HoRu₂Si₂ in I4/mmm by r2SCAN meta-GGA -> bulk modulus B0 165 GPa
GdCr2Si2 in I4/mmm by r2SCAN meta-GGA -> bulk modulus B0 98 GPa
BaPt₃Si in P4mm by r2SCAN meta-GGA -> bulk modulus B0 127 GPa
O₄Pd₃Tl in Fm3̄m by r2SCAN meta-GGA -> bulk modulus B0 161 GPa
Au₅In in Cmmm by r2SCAN meta-GGA -> bulk modulus B0 137 GPa
BaNiSr₃ in I4mm by r2SCAN+rVV10 -> bulk modulus B0 15 GPa
AlCuMg₁₄O₁₆ in P4/mmm by r2SCAN meta-GGA -> bulk modulus B0 167 GPa
In₄NiPdSr₂ in Amm2 by r2SCAN meta-GGA -> bulk modulus B0 52 GPa
MnRhRuSn in F4̄3m by r2SCAN meta-GGA -> bulk modulus B0 194 GPa
Au₃Ge₄PdSr₂ in P4̄m2 by r2SCAN meta-GGA -> bulk modulus B0 83 GPa
CuP₂Zr in P4/nmm by r2SCAN meta-GGA -> bulk modulus B0 141 GPa
CsGaH₄ in Pnma by r2SCAN meta-GGA -> bulk modulus B0 9 GPa
La₃Pt₂Si₃ in Cmcm by r2SCAN meta-GGA -> bulk modulus B0 89 GPa
GeMn₂Se₄ olivine by r2SCAN meta-GGA -> bulk modulus B0 51 GPa
BaSiSnSrZn₂ in P3m1 by r2SCAN meta-GGA -> bulk modulus B0 46 GPa
HfRu₅Si₂Zr₂ in P4/mbm by r2SCAN meta-GGA -> bulk modulus B0 218 GPa